Calculations on an O atom (neighbours Ga at 1.94 Å (which has 5 O), In at 2.16 Å (6 O), In at 2.20 Å (4 O), In at 2.21 Å (5 O); 3.19 Å from the defect) at an O vacancy holding one H (charge 0; as H on metal; the missing O was bonded to 1 In, 1 Ga and 1 Zn; nearest metals Ga at 1.9 Å, Zn at 2.3 Å, In at 2.3 Å, Zn at 2.7 Å and In at 3.2 Å) in low-density amorphous structure of InGaZnO<sub>4</sub> at 5.24 grams per cubic centimetre with HSE06 on r2SCAN geometries (remark: not checked against measurements; a learned potential made the glass; it may ionize in a larger cell; this form is never the stable one in HSE06) yield an isotropic component of the ¹⁷O hyperfine tensor of -91.0 MHz, a ¹⁷O hyperfine tensor eigenvalue closest to zero of -81.0 MHz, a ¹⁷O hyperfine principal value (intermediate in magnitude) of -81.0 MHz and an oxygen-17 principal hyperfine parameter A of largest magnitude of -110 MHz.